Computed values

am-InGaZnO₄, O atom (bonded to 3 In and 1 Ga at 1.99 to 2.35 Å), undefected host, quenched structure no. 7
functional: r2SCAN with semicore states
remark: such values missed their lab check; a learned potential made the glass
electric quadrupole coupling constant C_Q of the O-17 nucleus: 3.43 MHz

methylated amorphous SiO₂ with 2.8 × 10¹⁴ Si-CH₃/cm² and 1.4 × 10¹⁴ OH/cm² (SiOCH model), reaction O-H* + Ru(C6H6)(chd) → O-Ru(C6H6)(chd·H)* (Ru(C6H6)(chd) = (benzene)(1,3-cyclohexadiene)ruthenium) at a full inhibitor layer of bis(dimethylamino)dimethylsilane (bound by SiMe2(NMe2)2 + H* → SiC4H12N* + C2H7N; 0.7 per nm²), surface cell area 1.45 nm², p = 10 Pa
functional: transition-state theory on ωB97M-V//r2SCAN+rVV10
remark: not checked against measurements; a spectator ligand has slipped on or left its metal; one patch of a glass that a learned potential made; the slab may have a lower form; with estimated vibrations
log10 of the site-normalized net reaction rate in s⁻¹ at 150 °C, with competing channels neglected: -22.8
log10 of the site-normalized net reaction rate in s⁻¹ at 250 °C, with competing channels neglected: -18.9
log10 of the site-normalized net reaction rate in s⁻¹ at 350 °C, with competing channels neglected: -16.3